Formula	Symmetry	System	Theory	Remark	Formation energy [eV]
H3OBr	-	v_{H}^0 in a sheet, 35-site supercell, all Δμ = 0 relative to the elemental phases	DFT-PBEsol	-	2.37
Ba2Pd3Ga4Sn	C222	v_{Pd}^0 (5-fold site), 30-site supercell, all Δμ = 0 relative to the elemental phases	hybrid DFT (HSE06)	doubtful: it includes the strain energy of another functional's geometry	1.79